Calculated properties

When zinc blende BeSe is calculated with PET-MAD-S 1.6 (machine-learned potential), the B0 is 77 GPa. When BeSe (F-43m) is measured, the bulk modulus is 92 GPa (zincblende).
When CoPt2Cu2 (P-3m1) is calculated with MACE-MPA-0 (machine-learned potential) (remark: without LO-TO splitting), the highest phonon wavenumber at q = 0 (without LO–TO splitting) is 231 cm⁻¹.
When SrCaAg2O4 (C2/m) is calculated with GGA-PBEsol, the computed band gap Eg is 0.3 eV.
When Ti2AlCN2 (No. 107) (at p = 8 GPa) is calculated with r²SCAN, the atomic volume is 9 Å^3/atom.
When PtPd4Ag3Au (No. 44) is calculated with r²SCAN, the computed band gap Eg is 0.0 eV.
We ran SevenNet-0 (machine-learned potential) on Hf4BO3 (No. 221) and found that its B0 is 234 GPa.
We ran HSE06+BSE on InS (No. 58) (shear strain of +3.38% between the [010] and [100] directions) and found that its median photon energy of the optical transitions is 4.035 eV.
We ran SCAN on TaNbN2 (Imm2) (-3% biaxial strain in the (001) plane) and found that its computed band gap Eg is 0.3 eV.
When KLaS2 (R-3m) is calculated with GGA-PBEsol, the harmonic mean of the directional hole effective masses is 0.765 m₀, the Hill-averaged shear modulus GH is 23.81 GPa, the Hill Young's modulus EH is 59.68 GPa, the single-crystal elastic constant C11 is 84.45 GPa and the single-crystal elastic constant C12 is 26.05 GPa.
When Ta7Mo (No. 12) is calculated with PET-OMat-S (machine-learned potential), the Hill-averaged shear modulus GH is 41.65 GPa, the Hill Young's modulus EH is 116.5 GPa, the Poisson's ratio from the Hill-averaged bulk and shear moduli is 0.399, the polycrystalline P-wave velocity is 3.968 km s⁻¹, the S-wave velocity of the polycrystalline material is 1.625 km s⁻¹ and the Debye temperature from elastic constants is 209.2 K.
We ran GGA-PBEsol on Y2Pt3PdGa2 (No. 156) and found that its atomic volume is 18 Å^3/atom.
When C4H6N4O3S2 (No. 2) (at p = 3 GPa) is calculated with HSE06+D3 (remark: doubtful), the harmonic mean of the directional hole effective masses is 5.270 m₀.
We ran BEEF-vdW on FePSe4 (C2/m) and found that its magnetic moment per atom is 0.2 Bohr magnetons per atom.
When B2 NiTi (No. 221) is calculated with WC, the electronic density of states near the Fermi level (within about 0.2 eV) is 1.375 states/eV per atom and the average Fermi velocity is 3.448 10⁵ m/s.
When Li3TaSSe3 (R3m) is calculated with HSE, the heat of formation is -1.2 eV per atom.
When InOBr (No. 59) is calculated with r2SCAN+D3(BJ), the Hill-averaged shear modulus GH is 22.29 GPa, the Hill Young's modulus EH is 55.67 GPa and the Poisson's ratio from the Hill-averaged bulk and shear moduli is 0.249.